Computed values

cyclo-CCCH2CHCHCHCHCH2 adsorbed on the Al/Ir-terminated IrAl(110) surface was studied in RPBE//rev-vdW-DF2 (remark: the same calculation in rev-vdW-DF2 missed its lab check), where its E_form using CH4 gas and H2 gas as references equals 10.19 eV.
Within DFT (r2SCAN), an additional La atom in carbon-doped oxide (SiCOH) with one methyl per Si atom (charge state +1, averaged over cells) (remark: the glass is a bond-switching model; charge or spin leaves the guest in some cells; a saddle is unconfirmed) is found to have a Bader charge of lanthanum (La) at the saddle point of the diffusion hop of 2.12 e, a transition-state total magnetic moment for migration of 0.1 μ_B, a nearest-neighbor distance of La at the transition state of migration of 2.22 angstrom and an E_strain(TS) of the amorphous host, migration of 9.42 eV.